Q: What does GGA-PBE give for CaMgCuS3 (No. 174) (+3% [0001] uniaxial strain)?
A: The mean lateral strain ε_lat is -0.430 %.

Task: estimate the GGA-PBEsol result for Sn3AlN (No. 221).
Answer: volumetric mass density 6.380 g/cm3, average nearest-neighbor distance 2.541 Å, a-axis lattice constant 4.693 Å and mean distance d_avg of the 2 nearest atoms from the Sn site 2.346 Å

Task: estimate the PET-OMat-S (machine-learned potential) result for WPt6Al6 (No. 8).
Answer: bulk elastic modulus 145 GPa

Task: estimate the r²SCAN result for Ba2BiTaO6 (No. 123) (keeping the Sr2BiTaO6 lattice) (remark: doubtful).
Answer: density of states N(E) averaged over approximately E_F ± 0.2 eV 0.099 states/eV per atom